At the DD-r2SCAN level, P at the Si position paired with a missing O atom in alpha-quartz silicon dioxide (spin state with total moment 0 μB for defect charge +3 and 1 μB for defect charge +2, metastable form of the defect at charge +3) (remark: the pair isn't bound at some charges; an unsure charge correction; such values missed their lab check) shows a Franck–Condon energy EFC in final charge state +3, from the ground-state geometry of initial charge state +2 of 2.66 eV, a S (q = +3, from the q = +2 geometry) of 75, a ħω_eff, charge state q = +3, along the +3/+2 configuration coordinate of 32 meV, a Franck–Condon energy EFC in final charge state +2, from the ground-state geometry of initial charge state +3 of 3.51 eV, a S (q = +2, from the q = +3 geometry) of 75 and a ħω_eff, charge state q = +2, along the +3/+2 configuration coordinate of 44 meV. According to HISS, N on O's site next to interstitial H in monoclinic HfO2 (P21/c) (on the O site with 3 Hf neighbours at a mean 2.08 Å, net spin 1 μB at charge +1 and 0 μB at charge 0) (remark: one charge is never the lowest (negative U); such values missed their lab check) has a Franck–Condon energy EFC in final charge state +1, from the ground-state geometry of initial charge state 0 of 1.34 eV, a S (q = +1, from the q = 0 geometry) of 37, a ħω_eff, charge state q = +1, along the +1/0 configuration coordinate of 31 meV, a Franck–Condon energy EFC in final charge state 0, from the ground-state geometry of initial charge state +1 of 1.50 eV, a S (q = 0, from the q = +1 geometry) of 37 and a ħω_eff, charge state q = 0, along the +1/0 configuration coordinate of 36 meV.